Computed values

r2SCAN+rVV10//rev-vdW-DF2 predicts that adsorbed NH3 → adsorbed NH2 + adsorbed H on Rh(111) bearing 2.5 Me-amd ligands per nm² (1.57 nm² cell, Me-amd: N,N'-dimethylacetamidinate) (remark: not checked against measurements; the slab's lower magnetic state isn't used) has a reaction energy with each species adsorbed separately of -0.08 eV.
rev-vdW-DF2 on r2SCAN+rVV10 geometries gives the reaction La-O + HBr → La-Br + H-O of one molecule with one La-O bond in a-La2Si2O7 (at one 2.64 Å bond picked for a low product, with the attacked La bonded to 9 O, and the leaving O to 3 La at angles of 95° and 138° to the bond) (remark: the same calculation in r2SCAN+rVV10 missed its lab check on reaction energies; a learned potential made the glass; other bonds change too; the search is unsure in glasses with a metal; the molecule falls apart with no barrier; the attacked bond doesn't fully break) a ΔEr with respect to the isolated gas molecule and the empty glass host (exothermic if < 0) of -1.71 eV.
optB88-vdW//rev-vdW-DF2 gives the reaction SiH4* + Cl* → SiH3* + HCl* on Ni/Si-terminated NiSi(111) precovered with 6.9 Cl per nm² (1.16 nm² cell) (remark: not checked against measurements; the layer rearranges into a higher form than its reference, and a lower one may exist) a reaction energy with each species adsorbed separately of 0.35 eV.
optB88-vdW//rev-vdW-DF2 gives the reaction HF* + O* → OH* + F* on Al/Cu-terminated θ-CuAl2(101) (remark: not checked against measurements) a reaction energy with each species adsorbed separately of -0.78 eV.
RPBE//r2SCAN+rVV10 predicts that the reaction SiH2Cl2(g) + NH2* → NH(SiH2Cl)* + HCl(g) (exchange with a surface group; the molecule's Si atom gives one of its own H atoms to the leaving group, and takes the surface's) at a surface Al atom on AlN(0001) with H covering the rest of the surface (H on three top atoms in four, a neighbouring Al bears H, 1.00 nm² cell) (remark: not checked against measurements; the surface rearranged as it relaxed) has a reaction energy with reactants and products at infinite separation of 0.54 eV.
RPBE//rev-vdW-DF2 predicts that the reaction Ti(CH3)2(Cp)* → Ti(CH3)2* + (Cp)* on Si-terminated TiSi(210) (axes b < c < a) (remark: this method puts whole depositions too far uphill) has a reaction energy with each species adsorbed separately of 0.33 eV.
optB88-vdW//rev-vdW-DF2 predicts that the dissociation of adsorbed NH3 into adsorbed NH2 and H on CH2CHCH2-precovered Ir(111) (2.9 CH2CHCH2 per nm²) (1.03 nm² cell) (remark: not checked against measurements) has a reaction energy with each species adsorbed separately of 0.01 eV.
RPBE//r2SCAN+rVV10 predicts that the reaction O-H* + O-Zr(C5H5)(NMe2)2* → (O)2Zr(C5H5)(NMe2)* + HNMe2 (later ligand exchange; following O-H* + ZrCp(NMe2)3 → O-Zr(C5H5)(NMe2)2* + HNMe2; the grafted Zr is bonded to two O and one OH of the surface) on hydroxylated m-HfO2(001) (7.6 bridging OH nm⁻²) (1.06 nm² cell) (remark: not checked against measurements) has an E(separated products) − E(initial state) of -1.33 eV, a reaction energy to the infinitely separated products, at the most favorable site found of -1.54 eV, a reaction energy with the products still adsorbed of -1.47 eV and an energy change on desorption of the product molecule (adsorbed → gas) of 0.15 eV.